Calculated properties

1. monoclinic BiPt<sub>2</sub>P<sub>3</sub> in P2<sub>1</sub>, #4: PBEsol mixing enthalpy with respect to Pa-3 PtP<sub>2</sub> and Pa-3 PtBi<sub>2</sub> 190.0 meV atom⁻¹